crystal; space group; system; functional; calculated largest energy gap near the Fermi level [eV]; calculated gap between the highest occupied and lowest unoccupied levels [eV]
orthorhombic MgCaAsBr; Pmm2; substitutional S impurity at the As site, 1 in 8; PBE; 0.922; 0.000